[r²SCAN+rVV10] OH-terminated amorphous SiO2 (4.1 OH nm⁻²), reaction O-[C8H11O2Si]* + HfCp(NMe2)3 → O-Hf(C5H5)(NMe2)2* + [C8H11O2Si]NMe2 (HfCp(NMe2)3 = (cyclopentadienyl)tris(dimethylamido)hafnium) at a full inhibitor layer of trimethoxy(phenyl)silane (bound by SiPh(OMe)3 + H* → SiC8H11O2* + CH4O; 2.1 per nm²), 1.45 nm² supercell (remark: not checked against measurements; one patch of a glass that a learned potential made; the slab has a lower form): transition-state energy (relative to the separated reactants) = 1.59 eV, activation barrier (from the adsorbed state) = 2.37 eV, reaction energy (from the separated reactants to the adsorbed products) = 0.73 eV, reaction energy (from the separated reactants to the separated products) = -0.16 eV